Calculated properties

Q: What does PET-MAD-S 1.6+D3(BJ) (machine-learned potential) give for K2SBr5Cl (space group I4mm) (remark: doubtful: the cell and its end members may not have kept one structure)?
A: The energy of mixing from K2SCl6 and K2SBr6 in the Fm-3m structure is 3.654 meV/atom.